Computed values

TASK on r2SCAN geometries gives the F-43m CdTe host with aluminum incorporated at 3.12% of the cadmium lattice positions (4.5×10²⁰ cm⁻³) (neutral dopants in a periodic supercell, lattice constants fixed at the undoped r2SCAN+rVV10 values, without SOC) (remark: the same calculation in HSE06 missed its lab check) a computed change in the band gap on doping (between the host-like band edges) of -0.028 eV.

LAK on r2SCAN geometries predicts that BP (space group F-43m) doped with C to 1.3×10²¹ cm⁻³ (3.12% substitution of P) (neutral dopants arranged periodically, fixed undoped r2SCAN cell, without spin-orbit interaction) (remark: the same calculation in HSE06 missed its lab check) has a computed change in the band gap on doping (between the host-like band edges) of -0.010 eV.

r2SCAN on r2SCAN+rVV10 geometries gives 2H-MoS₂ (space group P63/mmc) with O replacing 1% of the S atoms (3.7×10²⁰ cm⁻³) (neutral dopants periodically arranged in the layered bulk, cell fixed to the undoped r2SCAN+rVV10 one, spin-orbit interaction omitted) (remark: the same calculation in HSE06 missed its lab check) a computed change in the band gap on doping (between the host-like band edges) of 0.003 eV.

TASK on r2SCAN geometries gives the F-43m InP host with aluminum incorporated at 1.56% of the indium lattice positions (3.1×10²⁰ cm⁻³) (neutral dopants in a periodic supercell, lattice constants fixed at the undoped r2SCAN+rVV10 values, without SOC) (remark: the same calculation in HSE06 missed its lab check) a computed change in the band gap on doping (between the host-like band edges) of 0.018 eV.